First-principles data

According to MACE-MPA-0 (machine-learned potential), Ag2Cr2TiSe6 (P-31m) has a lowest Γ-point phonon frequency excluding acoustic modes (imaginary reported as negative) of 26.62 1/cm.
According to DFT (r2SCAN), tetragonal intermetallic ZrTiCu (P4/nmm) has an a of 3.079 angstrom, a lattice parameter c of 10.87 angstrom, a crystal density of 6.530 g/cm^3 and an avg. NN distance rNN of 2.726 angstrom.
At the DFT (LDA) level, RhNi5Cu4 (P4/mmm) shows a magnetic moment of 0.13 μB/atom.
According to DFT (r2SCAN), trigonal ruthenium cobalt nickel germanide (RuCo2NiGe2) (P3m1) (remark: doubtful) has an elastic stiffness constant C11 of 235.3 GPa, an elastic stiffness constant C12 of 167.2 GPa, an elastic stiffness constant C13 of 95.72 GPa, an elastic stiffness constant C33 of 333.1 GPa, an elastic stiffness constant C44 of 38.80 GPa and an orbital part of the moment on the most strongly magnetic element of 0.044 Bohr magnetons.